We ran HSE on B7P2Bi3Sb2 (space group R3m) and found that its volume is 17.0 Å³/atom. We ran HSE on Hf2PdPt5 (space group I4/mmm) and found that its energy of formation is -1.24 eV/atom. When Sr2CuO4 (space group I4/mmm) (at 4 GPa) is calculated with r²SCAN, the volume is 12.6 Å³/atom. When MgHgBe2Te4 (space group P3m1) is calculated with rSCAN, the mean electron mass is 0.15 m_e.